Calculated properties

optB86b-vdW predicts that Mn3RuSn4 [R3, #146] (under an applied pressure of 4 GPa) has an electronic DOS in a window of about ±0.2 eV centered on the Fermi energy of 0.521 states/eV per atom, an electron spin polarization in an energy window around EF of -41.35 % and a largest local spin magnetic moment μ_spin of 2.617 μB.
DFT (r2SCAN) predicts that IrPt3 [P4/mmm, #123] (+1.2% [100]/[001] shear strain) has an electronic DOS in a window of about ±0.2 eV centered on the Fermi energy of 1.592 states/eV per atom.
DFT (PBEsol) gives SrPd2As2 [I4/mmm, #139] an electronic DOS in a window of about ±0.2 eV centered on the Fermi energy of 0.405 states/eV per atom.
DFT (LDA) predicts that PtSTe [P63mc] has an electronic DOS in a window of about ±0.2 eV centered on the Fermi energy of 0.533 states/eV per atom.
rev-vdW-DF2 predicts that WMo2 [Fmmm, #69] (+2% equibiaxial strain in (100), other strain components zero) has an electronic DOS in a window of about ±0.2 eV centered on the Fermi energy of 0.568 states/eV per atom, an average vF of 7.387 10⁵ m/s, an energy relative to the unstrained structure of 25.17 meV per atom and a mean in-plane stress σ∥ (positive = tensile) of 12.20 GPa.
DFT (PBE) gives Ta3Nb [Cmmm] an electronic DOS in a window of about ±0.2 eV centered on the Fermi energy of 1.439 states/eV per atom and an average vF of 4.458 10⁵ m/s.
WC predicts that α-zirconium has an electronic DOS in a window of about ±0.2 eV centered on the Fermi energy of 1.017 states/eV per atom.
DFT (LDA) predicts that rock-salt yttrium monoantimonide [Fm-3m, #225] (under an applied pressure of 3 GPa) has an electronic DOS in a window of about ±0.2 eV centered on the Fermi energy of 0.148 states/eV per atom.
DFT (PBEsol) predicts that Al2Cu [P4/mmm] has an electronic DOS in a window of about ±0.2 eV centered on the Fermi energy of 0.293 states/eV per atom and an average vF of 10.20 10⁵ m/s.
DFT (r2SCAN) predicts that hcp Ru [P63/mmc] (+1.5% biaxial strain in the (10-10) plane) has an electronic DOS in a window of about ±0.2 eV centered on the Fermi energy of 0.819 states/eV per atom, an average vF of 6.488 10⁵ m/s, an energy relative to the unstrained structure of 12.98 meV per atom and a mean in-plane stress σ∥ (positive = tensile) of 10.04 GPa.
DFT (PBE) gives Pt2Co3Ni3 [P4mm, #99] an electronic DOS in a window of about ±0.2 eV centered on the Fermi energy of 1.133 states/eV per atom, an electron spin polarization in an energy window around EF of -58.79 % and a largest local spin magnetic moment μ_spin of 1.783 μB.
PW91 predicts that HfTaNi6 [P-6m2, #187] (biaxial ε∥ = -1%, (11-20) plane) has an electronic DOS in a window of about ±0.2 eV centered on the Fermi energy of 0.463 states/eV per atom.
PBE+D3(BJ) gives SnSTe [P63mc, #186] (fixed WSTe cell) an electronic DOS in a window of about ±0.2 eV centered on the Fermi energy of 0.549 states/eV per atom.
DFT (LDA) predicts that CoCuAl [Imma] (at 12 GPa) has an electronic DOS in a window of about ±0.2 eV centered on the Fermi energy of 0.689 states/eV per atom, an electron spin polarization in an energy window around EF of -46.35 % and a largest local spin magnetic moment μ_spin of 0.727 μB.
GFN1-xTB (tight binding) gives SnSi3C2Ge2 [Cmm2, #35] (under an applied pressure of 5 GPa) an electronic DOS in a window of about ±0.2 eV centered on the Fermi energy of 0.252 states/eV per atom.
DFT (PBEsol) gives ReSb4 [P-1, #2] (+1% equibiaxial strain in (100), other strain components zero) an electronic DOS in a window of about ±0.2 eV centered on the Fermi energy of 0.387 states/eV per atom, an energy relative to the unstrained structure of 3.127 meV per atom and a mean in-plane stress σ∥ (positive = tensile) of 1.811 GPa.
DFT (LDA) gives Hf2TiVN4 [P4mm] an electronic DOS in a window of about ±0.2 eV centered on the Fermi energy of 0.512 states/eV per atom.
DFT (LDA) gives auricupride (AuCu3) an electronic DOS in a window of about ±0.2 eV centered on the Fermi energy of 0.279 states/eV per atom and an average vF of 8.582 10⁵ m/s.
DFT (LDA) predicts that C15 ScAl2 [Fd-3m] has an electronic DOS in a window of about ±0.2 eV centered on the Fermi energy of 0.635 states/eV per atom.
DFT (PBE) gives Fe2Co3Ni3 [P4mm] an electronic DOS in a window of about ±0.2 eV centered on the Fermi energy of 0.788 states/eV per atom, an electron spin polarization in an energy window around EF of -51.62 % and a largest local spin magnetic moment μ_spin of 2.685 μB.
DFT (PBE) gives Pt6InAs [P4/mmm, #123] (fixed Pt6InSb cell) an electronic DOS in a window of about ±0.2 eV centered on the Fermi energy of 0.715 states/eV per atom.
DFT (r2SCAN) gives Sn2Ge2C [Cm, #8] (remark: doubtful) an electronic DOS in a window of about ±0.2 eV centered on the Fermi energy of 0.060 states/eV per atom.
AM05 gives Hf3ZrN2 [Amm2, #38] an electronic DOS in a window of about ±0.2 eV centered on the Fermi energy of 0.433 states/eV per atom.
DFT (r2SCAN) predicts that ZrCd3 [Pm-3m] has an electronic DOS in a window of about ±0.2 eV centered on the Fermi energy of 0.762 states/eV per atom and an average vF of 4.197 10⁵ m/s.
DFT (PBEsol) gives AuAl2 [Fm-3m] (on the lattice of AuIn2) an electronic DOS in a window of about ±0.2 eV centered on the Fermi energy of 0.376 states/eV per atom, an average vF of 9.893 10⁵ m/s, an arithmetic mean of the Voigt and Reuss shear moduli of 22.82 GPa, a Hill-averaged Young's modulus of 44.84 GPa, a stiffness matrix element C11 of 37.13 GPa and a stiffness matrix element C12 of 3.09 GPa.
DFT (PBE) gives AuSbO2 [R-3m, #166] (remark: doubtful) an electronic DOS in a window of about ±0.2 eV centered on the Fermi energy of 0.061 states/eV per atom.
DFT (LDA) gives ReMoS2Se2 [P3m1, #156] an electronic DOS in a window of about ±0.2 eV centered on the Fermi energy of 0.472 states/eV per atom.
DFT (r2SCAN) gives Ce3Tl [Pm-3m, #221] an electronic DOS in a window of about ±0.2 eV centered on the Fermi energy of 1.741 states/eV per atom, an average vF of 1.538 10⁵ m/s, an electron spin polarization in an energy window around EF of 51.91 % and a largest local spin magnetic moment μ_spin of 1.087 μB.
DFT (PBEsol) predicts that Sn6Ge3Si [R3m, #160] has an electronic DOS in a window of about ±0.2 eV centered on the Fermi energy of 0.155 states/eV per atom.
DFT (PBEsol) predicts that AuAg3In [R3m, #160] (biaxial ε∥ = +1.5%, (0001) plane) has an electronic DOS in a window of about ±0.2 eV centered on the Fermi energy of 0.319 states/eV per atom and a mean in-plane stress σ∥ (positive = tensile) of 1.786 GPa.
DFT (LDA) predicts that PbSiGe2 [Pmm2, #25] (fixed SnSiGe2 cell) (remark: doubtful) has an electronic DOS in a window of about ±0.2 eV centered on the Fermi energy of 0.058 states/eV per atom.
DFT (PBEsol) predicts that PdCuAuSn [Pmm2, #25] (biaxial ε∥ = -2.4%, (100) plane) has an electronic DOS in a window of about ±0.2 eV centered on the Fermi energy of 0.351 states/eV per atom, an energy relative to the unstrained structure of 10.20 meV per atom and a mean in-plane stress σ∥ (positive = tensile) of -4.182 GPa.